Calculated properties

MACE-MPA-0 (machine-learned potential) predicts that Au2Ni7 (P-31m, No. 162) has an energy of formation of 0.14 eV per atom. PBEsol gives Sc2AgAsSe2 (I-4m2, No. 119) an energy of formation of -0.89 eV per atom. r2SCAN gives NbBaP2 (R-3m, No. 166) an energy of formation of -0.94 eV per atom. HSE06 gives ZrPbO3 (R-3c, No. 167) an energy of formation of -2.57 eV per atom. r2SCAN predicts that Mn2FeNi6 (C2/m) has an energy of formation of -0.13 eV per atom. HSE06 gives CuAg6 (R-3, No. 148) an energy of formation of 0.04 eV per atom. HSE06+D3(BJ) predicts that Ta2Hf2Se7Te (Pm, No. 6) (remark: doubtful: it includes the strain energy of another functional's geometry) has an energy of formation of -1.08 eV per atom. r2SCAN gives SnMgBr6 (P312, No. 149) an energy of formation of -1.14 eV per atom. PBEsol gives LiSb3O8 (C2/m) an energy of formation of -1.33 eV per atom. SevenNet-0 (machine-learned potential) predicts that ZnPt4Zr2Mg (R3m, No. 160) (25% unlike-species pairs, R3m ordering) has an energy of formation of -0.84 eV per atom. LDA predicts that C10Br8 (P2_1/c, No. 14) (remark: doubtful: it includes the strain energy of another functional's geometry) has an energy of formation of 0.12 eV per atom. r2SCAN predicts that Co7Cu2Ru3 (P3m1, No. 156) (remark: doubtful: it includes the strain energy of another functional's geometry) has an energy of formation of 0.17 eV per atom. HSE06 gives W4Nb (I4/m, No. 87) an energy of formation of -0.05 eV per atom. PBEsol predicts that Sn4Ag3Co (P-3m1, No. 164) has an energy of formation of -0.01 eV per atom. mBEEF gives TaFePb2O6 (Pmm2, No. 25) (remark: not the ground state; doubtful: it includes the strain energy of another functional's geometry) an energy of formation of -1.94 eV per atom. MACE-MPA-0 (machine-learned potential) gives Cd4PbSSe4 (R3m, No. 160) an energy of formation of -0.49 eV per atom. r2SCAN gives ZnHgMgSe3 (Imm2, No. 44) an energy of formation of -0.83 eV per atom. rVV10 gives ZnMnO2F2 (Cmmm) an energy of formation of -1.90 eV per atom. r²SCAN+rVV10+SOC predicts that MgIr2Si2 (Pmmn) has an energy of formation of -0.55 eV per atom. PET-OMat-S (machine-learned potential) gives NiPtGe2 (P21/m) an energy of formation of -0.27 eV per atom. PET-OMAD-S (machine-learned potential) predicts that CdTa8 (I4/mmm, No. 139) has an energy of formation of 0.10 eV per atom. r2SCAN predicts that CoW4P (P4/mcc, No. 124) has an energy of formation of -0.06 eV per atom. LDA gives AgCuRb4P2 (C2/m, No. 12) (33% unlike-species pairs, C2/m ordering) (remark: doubtful: it includes the strain energy of another functional's geometry) an energy of formation of -0.33 eV per atom. vdW-DF2 predicts that Ga2In2Te3S (Cmcm, No. 63) (remark: doubtful: it includes the strain energy of another functional's geometry) has an energy of formation of -0.36 eV per atom.